Computed values

When NaAg2AlF6 [Fm-3m] (at 4.5 GPa) is calculated with PBEsol, the direction-averaged hole mass m$_h$ (harmonic mean) is 3.113 mₑ.
When Sr$_2$TeI$_2$ [R$\bar{3}$m] is calculated with SevenNet-0+D3(BJ) (machine-learned potential) (remark: without LO-TO splitting), the highest-frequency Γ mode without LO–TO splitting is 136 cm^-1.
We ran MS1 on Pb$_3$SnSe$_2$Te$_2$ [P4/mmm] and found that its mean atomic volume is 31 Å³ per atom.
We ran r²SCAN on Sr$_2$CaAl$_7$ [P$\bar{4}$m2] (remark: without LO-TO splitting) and found that its highest-frequency Γ mode without LO–TO splitting is 347 cm^-1.
We ran PBEsol on NpOSe [P4/nmm] (uniaxial ε_[100] = +2.4%, ε$_⊥$ = 0) and found that its magnetization M is 1.0 μ_B/atom.
When C$_2$N$_4$O$_4$Te$_3$ [C2/c] is calculated with vdW-DF3-opt2, the calculated minimum direct band gap is 0.743 eV.
When CoCuSn$_2$ [P$\bar{3}$m1] is calculated with PBEsol, the mean atomic volume is 17 Å³ per atom.
When Pt2Pd3Ni3 [Pmmm] (on the lattice of Fe2Pd3Ni3) is calculated with HISS (remark: doubtful: the cell isn't fully relaxed), the density of states within about 0.2 eV of the Fermi energy is 0.394 states/eV per atom, the spin polarisation of the electronic states near the Fermi level is -28.35 % and the maximum atom-resolved spin moment is 1.514 μ_B.
We ran MACE-MPA-0 (machine-learned potential) on PbSnS$_3$ [P4/mbm] and found that its c$_{44}$ is 27.54 GPa and its ν (Hill average) is 0.369.
We ran MACE-MPA-0 (machine-learned potential) on ordered Sn$_{0.5}$Si$_{0.125}$Ge$_{0.375}$ [R3m] (uniaxial strain ε = -0.75% along [0001]) and found that its mean atomic volume is 28 Å³ per atom.
We ran GFN1-xTB (tight binding) on ordered Ge$_{1.5}$Si$_{0.5}$C$_3$ [R3m] and found that its density of states within about 0.2 eV of the Fermi energy is 0.157 states/eV per atom.
When CaPbMo2O8 [I-4] is calculated with BEEF-vdW, the optical constant k at λ = 193 nm is 1.140.